DFT results

Crystal & Space group & Theory & Result \\
\hline
As2 La1 Ni1 & I$\bar{4}$m2, tetragonal & r2SCAN & mean La Bader volume 21.1 Å³; mean Ni Bader volume 13.8 Å³; mean As Bader volume 23.6 Å³ \\
Co1 Fe14 Ni1 & Cmmm, orthorhombic & r2SCAN & mean Fe Bader volume 11.5 Å³; mean Co Bader volume 12.0 Å³; mean Ni Bader volume 12.4 Å³ \\
C18H28CuF2N4O6 & P-1 & r²SCAN+rVV10 & mean N Bader volume 12.7 Å³; mean H Bader volume 4.9 Å³; mean Cu Bader volume 10.2 Å³; mean C Bader volume 9.6 Å³; mean O Bader volume 17.1 Å³; mean F Bader volume 16.7 Å³ \\
Ag1 Ca2 Si1 & R3m, rhombohedral & r²SCAN+rVV10 & mean Ca Bader volume 27.1 Å³; mean Ag Bader volume 29.8 Å³; mean Si Bader volume 34.1 Å³ \\
Ba2 P1 Pd4 Sb3 & P$\bar{4}$m2, tetragonal & r2SCAN & mean Ba Bader volume 25.4 Å³; mean Pd Bader volume 21.4 Å³; mean Sb Bader volume 25.5 Å³; mean P Bader volume 21.5 Å³ \\
Ag2 Na2 Pa1 Te4 & C2/m, monoclinic & r²SCAN+rVV10 & mean Na Bader volume 10.7 Å³; mean Ag Bader volume 21.7 Å³; mean Pa Bader volume 22.9 Å³; mean Te Bader volume 43.0 Å³ \\
La4Sb2PTe & P2/m & r²SCAN+rVV10 & mean La Bader volume 24.0 Å³; mean Sb Bader volume 43.6 Å³; mean P Bader volume 36.2 Å³; mean Te Bader volume 41.6 Å³ \\
Fe1 Pt3 V12 & Pmmm, orthorhombic & r2SCAN & mean V Bader volume 11.0 Å³; mean Fe Bader volume 16.5 Å³; mean Pt Bader volume 22.3 Å³ \\
Se7 Sr5 & P$\bar{1}$, triclinic & r²SCAN+rVV10 & mean Sr Bader volume 20.2 Å³; mean Se Bader volume 39.4 Å³ \\
Cu1 K2 Nb1 S4 & Fddd, orthorhombic & r²SCAN+rVV10 & mean K Bader volume 22.2 Å³; mean Cu Bader volume 13.6 Å³; mean Nb Bader volume 14.1 Å³; mean S Bader volume 33.1 Å³ \\
Ca6 F1 Ga2 N1 & Fm$\bar{3}$m, cubic & r2SCAN & mean Ca Bader volume 15.4 Å³; mean Ga Bader volume 51.4 Å³; mean N Bader volume 18.2 Å³; mean F Bader volume 14.6 Å³ \\
LiPaCSe & R-3m & r2SCAN & mean Li Bader volume 3.5 Å³; mean Pa Bader volume 18.9 Å³; mean C Bader volume 15.2 Å³; mean Se Bader volume 34.7 Å³ \\
Dy3 Li4 S8 Y1 & R$\bar{3}$m, rhombohedral & r2SCAN & mean Li Bader volume 3.9 Å³; mean Dy Bader volume 15.3 Å³; mean Y Bader volume 14.1 Å³; mean S Bader volume 31.3 Å³ \\
C$_{11}$H$_8$Cl$_2$N$_2$OS & P$\bar{1}$, triclinic & r²SCAN+rVV10 & mean C Bader volume 9.3 Å³; mean H Bader volume 5.8 Å³; mean O Bader volume 16.9 Å³; mean N Bader volume 14.7 Å³; mean S Bader volume 22.6 Å³; mean Cl Bader volume 29.5 Å³ \\
Al1 S6 Sn4 & Cc, monoclinic & r²SCAN+rVV10 & mean Al Bader volume 5.1 Å³; mean Sn Bader volume 25.1 Å³; mean S Bader volume 30.5 Å³ \\
As4 Ni4 Ti3 & Pm, monoclinic & r2SCAN & mean Ti Bader volume 10.1 Å³; mean Ni Bader volume 12.5 Å³; mean As Bader volume 19.7 Å³ \\